First-principles data

Crystal & Case & Functional & Remark & Barrier for the same area of wall without the defect [eV] \\
\hline
Si_Hf at the 180° domain wall on (010) in polar orthorhombic Hf$_{0.5}$Zr$_{0.5}$O$_{2}$ (space group Pca2_1) & with the tetragonal pattern reversed and the polar layers in register, which is locally Pbca, cations ordered in planes that alternate along c, at +1% biaxial strain across the polar axis, charge 0, defect at (0, 0, 0) of the non-polar parent's cell, one defect per 53 Å² of wall, wall moving with oxygen crossing the cation plane & r2SCAN+rVV10 & not checked against measurements & 0.780 \\
Lu_Hf at the 180° domain wall on (010) in polar orthorhombic Hf$_{0.5}$Zr$_{0.5}$O$_{2}$ (space group Pca2_1) & with the tetragonal pattern reversed and the polar layers in register, which is locally Pbca, cations ordered in planes that alternate along c, charge -1, defect at (0, 0, 0) of the non-polar parent's cell, one defect per 53 Å² of wall, wall moving with oxygen crossing the cation plane & r2SCAN+rVV10 & not checked against measurements & 0.743 \\